| Formula | Symmetry | Theory | Shear modulus [GPa] | Young's modulus of elasticity [GPa] |
|---|---|---|---|---|
| Cu15Al4Ge | P4/mmm | r²SCAN | 52 | 139 |